First-principles data

[r²SCAN+rVV10] OH-terminated SiO2(101) (α-cristobalite, single silanols, 4.9 OH nm⁻²), etch step (*O)3Sn(OH) + HCl(g) → (*O)3SnCl + H2O(g) (HCl replacing OH; Sn in place of the reacting Si atom), A_cell = 1.63 nm² (remark: the saddle covers only a later part of the step; so low a frequency is only rough): lower bound on the transition state's imaginary frequency = 83 cm-1